{"compound": "KLaSi2O6", "space_group": "Fm-3m", "method": "BEEF-vdW", "E_form [eV/atom]": -2.59}
{"compound": "Ti2CrMo3", "space_group": "No. 166", "method": "HSE06", "E_form [eV/atom]": 0.17}
{"compound": "Cd2Zn3S5", "space_group": "R3m", "method": "LDA", "remark": "doubtful: it includes the strain energy of another functional's geometry", "E_form [eV/atom]": -0.76}
{"compound": "B2 WMo", "space_group": "Pm-3m", "method": "AM05", "E_form [eV/atom]": -0.01}
{"compound": "NaCu2VSe4", "space_group": "No. 111", "method": "TM", "E_form [eV/atom]": -0.55}
{"compound": "Zr4Ti2O3", "space_group": "C2/m", "method": "SCAN", "remark": "doubtful: it includes the strain energy of another functional's geometry", "E_form [eV/atom]": -1.93}
{"compound": "V2MoCr", "space_group": "No. 216", "method": "MACE-MPA-0 (machine-learned potential)", "E_form [eV/atom]": -0.07}
{"compound": "CaGeO2S", "space_group": "No. 99", "method": "MACE-MPA-0 (machine-learned potential)", "E_form [eV/atom]": -1.91}
{"compound": "Mg4S2SeTe", "space_group": "I-42m", "method": "AM05", "remark": "doubtful: it includes the strain energy of another functional's geometry", "E_form [eV/atom]": -1.13}
{"compound": "CaLi2InS4", "space_group": "No. 121", "method": "PBEsol", "E_form [eV/atom]": -1.08}
{"compound": "MgYIr2Ga2", "space_group": "No. 164", "method": "r2SCAN+rVV10", "E_form [eV/atom]": -0.71}
{"compound": "Ti2Au3", "space_group": "No. 12", "method": "LDA", "remark": "doubtful: it includes the strain energy of another functional's geometry", "E_form [eV/atom]": -0.36}
{"compound": "Pt5Zn3", "space_group": "No. 166", "method": "optB88-vdW", "E_form [eV/atom]": -0.43}
{"compound": "LuGeNO2", "space_group": "No. 74", "method": "optB88-vdW", "remark": "doubtful: it includes the strain energy of another functional's geometry", "E_form [eV/atom]": -1.93}
{"compound": "NiCu3Ag2", "space_group": "No. 164", "method": "rev-vdW-DF2", "remark": "doubtful: it includes the strain energy of another functional's geometry", "E_form [eV/atom]": 0.13}
{"compound": "AgMg2GaO4", "space_group": "No. 121", "method": "PBEsol", "E_form [eV/atom]": -1.96}
{"compound": "ZrNbSe4", "space_group": "No. 119", "method": "PET-OMAD-S (machine-learned potential)", "E_form [eV/atom]": -0.90}
{"compound": "Nb2MnRu", "space_group": "No. 225", "method": "PET-OMat-S (machine-learned potential)", "E_form [eV/atom]": -0.14}
{"compound": "RuNi2Ge4", "space_group": "R-3m", "method": "vdW-DF2", "remark": "doubtful: it includes the strain energy of another functional's geometry", "E_form [eV/atom]": 0.16}
{"compound": "TiSn2S3Se3", "space_group": "R3", "method": "LDA", "remark": "doubtful: it includes the strain energy of another functional's geometry", "E_form [eV/atom]": -0.64}
{"compound": "KAgCdSe2", "space_group": "No. 13", "method": "r2SCAN", "E_form [eV/atom]": -0.79}
{"compound": "Ba2AsTaO6", "space_group": "No. 225", "method": "PBEsol", "E_form [eV/atom]": -2.57}
{"compound": "Y2Cu2Sn", "space_group": "Cmmm", "method": "GAM", "remark": "doubtful: it includes the strain energy of another functional's geometry", "E_form [eV/atom]": -0.25}
{"compound": "RbOsF6", "space_group": "No. 166", "method": "PBEsol", "E_form [eV/atom]": -2.17}
{"compound": "Sr2Si2AsP3", "space_group": "No. 5", "method": "PBEsol", "E_form [eV/atom]": -0.69}
{"compound": "Cd4SnSe5", "space_group": "No. 139", "method": "HSE06", "E_form [eV/atom]": -0.56}
{"compound": "AlIn3P4", "space_group": "Cm", "method": "PET-OMAD-S (machine-learned potential)", "E_form [eV/atom]": -0.28}
{"compound": "NbCoP", "space_group": "No. 189", "method": "SOGGA", "E_form [eV/atom]": -0.99}
{"compound": "CaMgTe2", "space_group": "No. 166", "method": "PBEsol", "E_form [eV/atom]": -1.23}
{"compound": "SrRuGa", "space_group": "P4/nmm", "method": "MS-B86bl", "E_form [eV/atom]": -0.23}
{"compound": "D019 WIr3", "method": "optB86b-vdW", "E_form [eV/atom]": -0.36}
{"compound": "In4B2As3Sb3", "space_group": "No. 156", "method": "optB88-vdW", "remark": "doubtful: it includes the strain energy of another functional's geometry", "E_form [eV/atom]": 0.34}